DFT results

| formula | symmetry | case | method | remark | result |
|---|---|---|---|---|---|
| Ti8Pt | I4/mmm | - | r²SCAN+D3(BJ)-ATM | - | density of states within about 0.2 eV of the Fermi level 1.658 states/eV per atom |
| Zr6In2N | P4/mmm | +1% [110] uniaxial strain, lateral dimensions fixed | DFT-PBEsol | - | density of states within about 0.2 eV of the Fermi level 1.011 states/eV per atom; energy relative to the unstrained cell 0.993 meV/atom; uniaxial stress, positive in tension 1.775 GPa |
| Cu2Ge | Fm-3m | - | DFT-r2SCAN | - | density of states within about 0.2 eV of the Fermi level 0.368 states/eV per atom; mean Fermi velocity 10.75 10⁵ m/s |
| Hf2Ni3CuAl2 | P3m1 | - | DFT-PBEsol | - | density of states within about 0.2 eV of the Fermi level 0.470 states/eV per atom |
| Ru5InAl4 | P4/mmm | - | DFT-r2SCAN | - | density of states within about 0.2 eV of the Fermi level 0.823 states/eV per atom; shear modulus (Hill average) 105.9 GPa; Young's modulus (Hill average) 272.3 GPa; elastic constant C11 321.5 GPa; elastic constant C12 151.4 GPa; elastic constant C13 160.4 GPa |
| BaCuGa2 | Cmcm | - | DFT-HSE06 | - | density of states within about 0.2 eV of the Fermi level 0.350 states/eV per atom |
| VW2Se6 | P-31m | - | LDA (VWN) | doubtful | density of states within about 0.2 eV of the Fermi level 0.360 states/eV per atom |
| TiAg8 | I4/mmm | - | DFT-PBEsol | - | density of states within about 0.2 eV of the Fermi level 0.689 states/eV per atom; spin polarisation near the Fermi level 20.96 %; largest spin moment on one atom 0.896 μB |
| Sc2TaCo | Imm2 | +1% isotropic strain within the (010) plane | DFT-PBEsol | - | density of states within about 0.2 eV of the Fermi level 0.927 states/eV per atom; mean Fermi velocity 2.565 10⁵ m/s; energy relative to the unstrained cell 2.461 meV/atom; mean in-plane stress, positive in tension 2.212 GPa |
| trigonal BaSi2 | - | +0.8% uniaxial deformation along [11-20] | AM05 | - | density of states within about 0.2 eV of the Fermi level 0.338 states/eV per atom; mean Fermi velocity 5.711 10⁵ m/s |
| InGa3BSb5 | R3m | - | SCAN | - | density of states within about 0.2 eV of the Fermi level 0.058 states/eV per atom |
| Hf5MoCo4 | P4/mmm | [100], [001] shear strain component = +3% | r²SCAN+rVV10 | - | density of states within about 0.2 eV of the Fermi level 0.574 states/eV per atom; spin polarisation near the Fermi level 31.15 %; largest spin moment on one atom 1.414 μB |
| TiSi4C4Sn | Cm | - | DFT-PBEsol | - | density of states within about 0.2 eV of the Fermi level 0.318 states/eV per atom |
| Pt5Pd2Zn | I4/mmm | -1.2% isotropic strain within the (100) plane | SOGGA11 | - | density of states within about 0.2 eV of the Fermi level 0.993 states/eV per atom |
| PdNb2Te6 | C2/m | -4.5% [010] uniaxial strain, lateral dimensions fixed | rVV10 | - | density of states within about 0.2 eV of the Fermi level 0.262 states/eV per atom; energy relative to the unstrained cell 17.11 meV/atom; uniaxial stress, positive in tension -4.684 GPa |
| ThBi | R-3m | -1% uniaxial strain along [0001] | OFR2 | - | density of states within about 0.2 eV of the Fermi level 1.145 states/eV per atom; mean Fermi velocity 4.980 10⁵ m/s |
| Au5NiP | P4/mmm | - | LAK | - | density of states within about 0.2 eV of the Fermi level 0.573 states/eV per atom |
| Mn2NiIn3 | P4/mmm | +3% isotropic strain within the (110) plane | DFT-PBEsol | - | density of states within about 0.2 eV of the Fermi level 0.657 states/eV per atom; spin polarisation near the Fermi level -23.12 %; largest spin moment on one atom 3.221 μB; energy relative to the unstrained cell 13.21 meV/atom; mean in-plane stress, positive in tension 4.386 GPa |
| WCo7 | Fm-3m | - | DFT-PBEsol | - | density of states within about 0.2 eV of the Fermi level 0.922 states/eV per atom; spin polarisation near the Fermi level -63.48 %; largest spin moment on one atom 2.021 μB |
| Ni3Sn4 | C2/m | -3.6% [100] uniaxial strain, lateral dimensions fixed | DFT (LDA) | doubtful: the average over energy may be far from the value at the Fermi level itself, and can even change the other way | density of states within about 0.2 eV of the Fermi level 0.403 states/eV per atom |
| VCo4Al3 | P4/mmm | - | DFT (LDA) | - | density of states within about 0.2 eV of the Fermi level 0.689 states/eV per atom; largest spin moment on one atom 0.000 μB |
| Bi2Sc2O | P4/mmm | at 8 GPa | DFT-HSE06 | - | density of states within about 0.2 eV of the Fermi level 0.362 states/eV per atom |
| TiNbZn4 | F-43m | - | DFT-PBEsol | - | density of states within about 0.2 eV of the Fermi level 1.108 states/eV per atom |
| Cu2HgGeSeTe3 | Cm | -2.4% biaxial strain in the (001) plane | DFT-PBEsol | - | density of states within about 0.2 eV of the Fermi level 0.082 states/eV per atom; energy relative to the unstrained cell 6.143 meV/atom; mean in-plane stress, positive in tension -1.538 GPa |
| LaAlO | P4/nmm | - | rSCAN | - | density of states within about 0.2 eV of the Fermi level 0.501 states/eV per atom |
| InAl3NSb3 | Pmm2 | - | DFT-r2SCAN | - | density of states within about 0.2 eV of the Fermi level 0.093 states/eV per atom |
| VRh3 | P63/mmc | in the VCu3 lattice | mBEEF | - | density of states within about 0.2 eV of the Fermi level 0.480 states/eV per atom |
| Ni2AgRu4 | Imm2 | on the lattice of Ni2AgCu4 | DFT-r2SCAN | - | density of states within about 0.2 eV of the Fermi level 0.872 states/eV per atom |
| Ir4Mg3Si | I4/mmm | in the Ir4Zn3Si lattice | r²SCAN+SOC | - | density of states within about 0.2 eV of the Fermi level 0.318 states/eV per atom |
| TiV3C3 | R3m | +3% isotropic strain within the (0001) plane | DFT (LDA) | - | density of states within about 0.2 eV of the Fermi level 0.721 states/eV per atom |
| V5RhZn2 | P-4m2 | - | DFT-PBEsol | - | density of states within about 0.2 eV of the Fermi level 1.251 states/eV per atom |
| CdSnBi2 | Fm-3m | at 1.5 GPa | MS-PBEl | - | density of states within about 0.2 eV of the Fermi level 0.556 states/eV per atom; mean Fermi velocity 9.027 10⁵ m/s |